r2SCAN gives MgHfRhPd (F$\bar{4}$3m) a reflectance (450 nm) of 38 %, a reflectance (550 nm) of 36 %, a reflectance (633 nm) of 47 % and a reflectance (650 nm) of 51 %.
r2SCAN gives recoil-free γ-ray resonance absorption by antimony-121 in SrZrPd$_{2}$Sb$_{2}$ (P$\bar{3}$m1) an isomer shift against InSb (Sb) of 1.71 mm/s, a quadrupole coupling (Sb) of 1.77 mm/s, a field gradient Vzz (Sb) of -4.03 ×10²¹ V/m² and a field gradient's asymmetry (Sb) of 0.00.
r2SCAN+U gives CdPuF$_{6}$ (R$\bar{3}$m) a magnetisation of 0.28 T.
r2SCAN gives orthorhombic Cu$_{2}$GeSe$_{3}$ (Imm2) a mean Bader charge (Cu) of 0.43 e, a mean Bader charge (Ge) of 0.91 e and a mean Bader charge (Se) of -0.59 e.
r2SCAN+rVV10 predicts that Pb$_{3}$O$_{2}$I$_{2}$ (Pnma) has a hole mass (along b) of 0.92 m_e, a hole mass (along c) of 1.9 m_e and a hole mass (along a) of 3.1 m_e.
HSE06 predicts that 2H-TaS$_{2}$ has a calculated band gap of 0.45 eV.
r2SCAN gives Hf$_{3}$CSb (Cmcm) (remark: metallic, and in good metals electrons carry most of the heat) an electronic thermal conductivity by Wiedemann Franz at 300 K of 20 W/(m K), a bulk over shear modulus of 1.81, a longitudinal sound speed of 4.64 km/s, a transverse sound speed of 2.62 km/s, a mean sound speed of 2.91 km/s, a Debye temperature of 331 K and a minimum lattice thermal conductivity of 0.80 W/(m K).
r2SCAN+rVV10 predicts that Cs$_{2}$NbI$_{2}$Br$_{4}$ (I4/mmm) has a volume of 37.0 Å³/atom.
r2SCAN gives Mg14SnBi (Amm2) a mean Bader charge (Mg) of 0.29 e, a mean Bader charge (Sn) of -2.11 e and a mean Bader charge (Bi) of -1.99 e.
r2SCAN+rVV10 gives Cu$_{3}$TeS (P2$_{1}$/m) a calculated band gap with spin-orbit coupling of 0.00 eV.
r2SCAN+rVV10 gives NaCa2Al4(CO3)4(OH)8Cl (P4/nmm) an elastic constant (C11) of 133 GPa, an elastic constant (C12) of 57.6 GPa, an elastic constant (C13) of 52.2 GPa, an elastic constant (C33) of 117 GPa, an elastic constant (C44) of 42.0 GPa and an elastic constant (C66) of 27.6 GPa.
r2SCAN gives FeSi-type RuSi (P2$_{1}$3) a gap slope with pressure of 2.0 meV/GPa, a calculated gap slope with log volume of -0.45 eV, a calculated least direct gap slope with log volume of -0.31 eV and a hydrostatic bulk modulus of 222 GPa.
r2SCAN predicts that Cs$_{2}$Pu$_{3}$O$_{8}$(SeO$_{3}$)$_{2}$ (P$\bar{1}$) has an electron density of states mass of 14 m_e, an effective density of conduction states at 300 K of 1.3e+21 per cm³, a distance to the next conduction band of its spin of 0.16 eV, a distance to the conduction bottom of the other spin of 0.43 eV, a hole mass of 7.7 m_e and a hole density of states mass of 4.8 m_e.
r2SCAN+rVV10 gives C14H8F6N2 (P21/c) an electrons per atom (filled shells, F 2p) of 5.1 and a band centre from the valence band top (filled shells, F 2p) of -6.10 eV.
r2SCAN predicts that La$_{2}$Pd$_{4}$AuP$_{3}$ (P$\bar{4}$m2) has a reflectance (450 nm) of 44 %, a reflectance (550 nm) of 42 %, a reflectance (633 nm) of 42 % and a reflectance (650 nm) of 43 %.
r2SCAN gives Er$_{2}$Fe$_{2}$Si$_{2}$C (C2/m) a field gradient Vzz (Fe) of -2.75 ×10²¹ V/m², a field gradient's asymmetry (Fe) of 0.60, a field gradient Vzz (Si) of 3.68 ×10²¹ V/m², a field gradient's asymmetry (Si) of 0.74, a field gradient Vzz (C) of -2.88 ×10²¹ V/m² and a field gradient's asymmetry (C) of 0.46.
r2SCAN predicts that Sc2Co3Ru (R-3m) has a nearest neighbours (Co–Co) of 2.47 Å, a nearest neighbours (Co–Ru) of 2.50 Å and a nearest neighbours (Sc–Ru) of 2.90 Å.
r2SCAN + SOC gives (C$_{3}$H$_{5}$ON$_{2}$)(NO$_{3}$) (Cc) a valence spin splitting of 2 meV and a conduction spin splitting of 0.00 meV.
r2SCAN gives Ga$_{2}$GeSe (I$\bar{4}$2d) a mean Bader basin volume (Ga) of 18.6 Å³, a mean Bader basin volume (Ge) of 26.5 Å³ and a mean Bader basin volume (Se) of 31.4 Å³.
r2SCAN+rVV10 predicts that C$_{13}$H$_{14}$MnNO$_{3}$ (C2) has an electron effective mass of 6.90 m_e.
r2SCAN predicts that CaB4S7 (Pmn21) has a mean Bader charge (Ca) of 1.60 e, a mean Bader charge (B) of 1.63 e and a mean Bader charge (S) of -1.16 e.
r2SCAN predicts that SrGa$_{2}$Ge$_{2}$ (Pnma) has a mean Bader charge (Sr) of 1.44 e, a mean Bader charge (Ga) of 0.12 e and a mean Bader charge (Ge) of -0.84 e.
HSE06 gives C$_{8}$H$_{24}$MnN$_{2}$Se$_{10}$Sn$_{4}$ (I$\bar{4}$) a calculated least direct gap of 2.12 eV and a calculated band gap with spin-orbit coupling of 2.12 eV.
r2SCAN gives Mg4Ag3Au (R-3m) a width of hyperbolic range of 0.00 eV and a mean interband ε2 from 800 to 2500 nm of 19.